Simulation summary

- HgMnSSe [R3m]: PET-OMat-S (machine-learned potential) (remark: without LO-TO splitting) highest Γ-point phonon frequency 341 cm^-1
- rhombohedral Bi2FeAlO6 [R-3], under biaxial strain of -2% in the (0001) plane: DFT (PBE) (remark: doubtful) CBM effective mass 2.89 m₀
- monoclinic Zr2TiPdSi4 [Pm], under biaxial strain of -1.2% in the (010) plane: r2SCAN meta-GGA maximum first-shell bond length around zirconium 2.910 Å, strain component in the direction normal to (010) 0.944 %
- trigonal Sn7Si5 [P3m1], +2.4% uniaxial deformation along [11-20]: DFT (PBEsol) mean atomic volume 28.2 Å3/atom
- RhCu2Al6 [C2/m]: r2SCAN meta-GGA mean atomic volume 16.2 Å3/atom
- monoclinic Sc2TaNbRu4Si4 [Pm], [001], [100] shear strain component = +1.12%: PET-MAD-S 1.6 (machine-learned potential) E(ε) − E(0) 0.498 meV atom⁻¹, shear stress 0.920 GPa
- cassiterite (SnO2): PBE+D3 (remark: without LO-TO splitting) highest Γ-point phonon frequency 700 cm^-1; vs observed: highest zone-centre phonon = 782 cm⁻¹ (rutile, single crystal, B2g, Raman active)
- tetragonal Ba2RuTaO6 [P4/mmm]: HSE03 largest on-site spin moment 0.821 Bohr magnetons